DFT results

r2SCAN+rVV10//rev-vdW-DF2 gives the reaction Mo(PhEt)2* → Mo(PhEt)* + PhEt* on Mo(111) (PhEt: ethylbenzene) (remark: this method puts whole depositions too far uphill; an adsorbate's ring lies on the surface, and has nearly left its metal) a reaction energy (each species adsorbed separately) of -3.42 eV.
r2SCAN predicts that a gallium dangling bond back-bonded to three nitrogen atoms near the interface of SiO₂ on polar GaN faces (0.7 Å into the GaN from interface 1, the Ga face, (0001), of GaN against SiO2, total charge 0, reaction: Ga• + HCl → Ga-Cl + H) (remark: one path at one site in one model; the released atom ends up bonded, not free; an end point may not be fully relaxed; the path dips below its start; not checked against measurements) has a reaction energy (final less initial state) of 0.51 eV.
r2SCAN+rVV10//rev-vdW-DF2 predicts that conversion of Ir(acac)* and O* into Ir* and CH₃C(O)₂CHC(CH₃)O* on an Ir(100) slab (acac: acetylacetonate) (remark: the same calculation in rev-vdW-DF2 missed its lab check) has an activation barrier from the separately adsorbed reactants of 1.68 eV.
harmonic transition-state theory on optB88-vdW//rev-vdW-DF2 predicts that the reaction CoCp2* → Co(cyclo[CCHCHCHCH])(Cp)* + H* on Co/Si-terminated CoSi(100) precovered with 10.2 H per nm² (supercell area of 1.56 nm²) (remark: the same calculation in rev-vdW-DF2 missed its lab check on clean surfaces' barriers; any barrier to entering the layer is left out; may be too fast, as any rise to the separated fragments isn't counted) has a log10 of the reaction probability per collision from the gas (300 °C, if the layer doesn't block it) of -0.1.
PBEsol + Landauer transport predicts that Si at the Σ19 symmetric tilt GB with boundary plane (116) and tilt axis [11̄0] in bcc W (substitutional (W replaced), solute loading 1.62 atoms per nm²) (remark: the same calculation in r2SCAN missed its lab check on pure metals' clean boundaries; the functionals differ widely on the added resistance; may not be converged) has a specific resistance added to the clean boundary's of 0.060 fΩ m², a specific resistance of 1.24 fΩ m², a mean electron reflection probability of 54.4 % and a Landauer conductance per area of 0.4374 ×10¹⁵ S/m².
r2SCAN+rVV10 gives layered hexagonal (held flat) GaN with Zn on 25% of the cation sites and W on 8.33% of the cation sites (stress-free, one quasi-random Ga32Zn12W4N48 cell) (remark: not checked against measurements; a structure has almost no gap, so the k-mesh may be too coarse) an energy relative to the wurtzite phase of 339.2 meV per formula unit.
r2SCAN predicts that I hopping between interstitial positions in Ni₃Al (trinickel aluminide) (space group Pm3̄m) (I on an Al site with the Al atom pushed out at rest, highest saddle for 3D diffusion, I coordinated by 8 Ni and 4 Al, host Ni displaced from lattice sites) (remark: run without spin, though r2SCAN would give the crystal moments) has a Bader charge of I of -0.48 e and a Bader volume of I of 19.3 Å³.
LAK on r2SCAN geometries gives GaAlAs2 (P-4m2) with Cd on 12.5% of the Al sites (1.4×10²¹ cm⁻³) (ordered alloy, periodic array of neutral dopants, at the undoped r2SCAN lattice, no spin-orbit coupling) (remark: not checked against measurements) an energy of the conduction valley at Γ relative to the band edge (undoped host) of 0.142 eV, a change on doping in the energy of the conduction valley at Γ relative to the band edge of -0.031 eV, an energy of the conduction valley at 0.94 of the way from Γ to M relative to the band edge (undoped host) of 0.247 eV and a change on doping in the energy of the conduction valley at 0.94 of the way from Γ to M relative to the band edge of 0.056 eV.
r2SCAN gives phosphorus at the coincidence-lattice interface between the (001) faces of W and TiN (solute coverage 1 atom per 0.80 nm², 8:9 coincidence cell, 45° rotation, TiN strained -0.2% and -0.2%) (remark: this method missed its lab check; an idealized interface, with no sites tried inside the TiN) a Rice-Wang change in the work of separation per solute atom (negative if embrittling) (solute on the W fracture surface) of -1.71 eV and a change in the work of separation per area (solute on the W fracture surface) of -0.34 J/m².
LDA on r2SCAN+rVV10 geometries predicts that (0001)-oriented wurtzite ZnO between short-circuited (110)-oriented MoSi₂ electrodes (8 cation-layer film, strained tetragonal MoSi₂ commensurate with the film, abrupt interfaces, one polarization domain) (remark: not checked against measurements; the electrode is strained by up to 5.6%; carriers spilled into the film in r2SCAN+rVV10, so barriers and fields reflect a pinned band edge, not the interface) has an out-of-plane electric field in the film (negative if it opposes the polarization) of 3.7 MV/cm.
r2SCAN+rVV10 predicts that polar orthorhombic (Pca21) HfO₂ with In on 6.25% of the cation sites and compensating vacancies on 1.56% of the O sites ((111)-oriented film at -2% epitaxial strain, biaxial, one Hf₃₀In₂O₆₃ special quasirandom structure, uniform switching in which polar layers become spacers and vice versa) (remark: not checked against measurements) has a switching barrier of 51.4 meV per formula unit, an energy of the reversed state relative to the start, with the dopants left in place of 13.3 meV per formula unit, a spontaneous polarization (half the charge switched along c) of 53.0 μC/cm² and a spontaneous polarization (normal to the film) of 31.7 μC/cm².
LDA gives rock-salt AlN co-doped with 25 at.% Mg and 25 at.% Sn (cation basis) (stress-free, Al₂₄Mg₁₂Sn₁₂N₄₈ SQS supercell, one configuration) (remark: the same calculation in r2SCAN+rVV10 missed its lab check) an energy relative to the wurtzite phase of 172.6 meV per formula unit.
HSE06 gives a defect pair of a Ti atom occupying a Hf lattice site and a Ga atom occupying a Hf lattice site in HfZrO₄ (HZO) (space group Pc) (polar o-phase, (001) planes stacked Hf/Zr/Hf/Zr, q = 0, spin state S = 1/2, local symmetry ~C1) (remark: a lower, rearranged state exists) a net spin on all the Ga atoms of 0.00 electrons, a net spin on all the Hf atoms of -0.01 electrons, a net spin on all the O atoms of 1.05 electrons, a net spin on all the Ti atoms of -0.04 electrons and a net spin on all the Zr atoms of -0.01 electrons.
rev-vdW-DF2 gives the reaction Co(tmeda)Cl2* → Co(CH3N(CH2)CH2CH2N(CH3)CH3)Cl2* + H* on Co/Si-terminated CoSi2(110) (tmeda: tetramethylethylenediamine) a C-H distance in the transition state (breaking bond) of 1.66 Å, a magnitude of the transition state's imaginary frequency (rigid slab) of 920 cm-1, a net Bader charge on the adsorbate in the transition state of -0.83 e and a zero-point correction to the forward barrier of -0.15 eV.
r2SCAN gives a Ga atom (neighbours O at 1.83, 1.89 and 1.90 Å; H at 1.53 Å; nearest metal Ga at 2.88 Å; 1.53 Å from the defect) at interstitial H (charge -1; as H on metal; nearest metals Ga at 1.5 Å, In at 2.5 Å, Ga at 2.6 Å, Ga at 3.1 Å and In at 3.4 Å) in non-crystalline In-Ga oxide of metal composition In:Ga = 2:1 (remark: such values missed their lab check; a learned potential made the glass; usually not the lowest form at this charge; includes a lasting rearrangement of the glass) a quadrupole coupling C_Q of ⁷¹Ga of -29.1 MHz and a field-gradient asymmetry η of 0.27.
TASK on r2SCAN geometries gives β-Ga2O3 (C2/m) with Se on 5.56% of the O sites (3.2×10²¹ cm⁻³) (periodic array of neutral dopants, site beside 3 Ga (1 of them tetrahedral), at the undoped r2SCAN lattice, no spin-orbit coupling) (remark: not checked against measurements) a band velocity relative to the undoped band's (corrected for the array's band folding, conduction band, at the level that one electron per dopant would reach) of 0.98, a spectral weight kept by the unfolded band (conduction band, at the level that one electron per dopant would reach) of 88 %, a share of the band on Se (conduction band, at the level that one electron per dopant would reach) of 3.1 % and a share of the band on the replaced atom before doping (conduction band, at the level that one electron per dopant would reach) of 3.0 %.